DFT results

AuCuV (Ama2) / OFR2 (remark: doubtful: it includes the strain energy of another functional's geometry) / excess enthalpy over a mechanical mixture of Cmcm VAu2 and Cmcm VCu2: 3.616 meV per atom